Calculated properties

rubidium potassium copper antimonide RbK2Cu3Sb2 (R-3m), cell parameters taken from RbK2Cu3As2; DFT-r2SCAN; bulk modulus B 42 GPa
Cr4Mo3 intermetallic (C2/m), (001) biaxial strain, ε_∥ = +2.25%, ε_⊥ = 0; DFT-PBEsol; density of states N(E) averaged over approximately E_F ± 0.2 eV 0.787 states/eV per atom; E_strained − E_unstrained 23.45 meV/atom; mean in-plane stress σ_∥ (positive = tensile) 12.83 GPa
Hf1 S5 Se1 Sn2 (Cm), at p = 1 GPa; rev-vdW-DF2; electron effective mass m* 1.03 m_e
lanthanum molybdenum tungsten nitride La2MoWN6 (R3), cell parameters taken from Lu2MoWN6; DFT-PBEsol; calculated minimum direct band gap 1.023 eV